DFT results

* LuAl (space group #221): DFT-r2SCAN V/N 21.3 Å3/atom
* NaSbTe₂ (space group #166): r2SCANh V/N 31.6 Å3/atom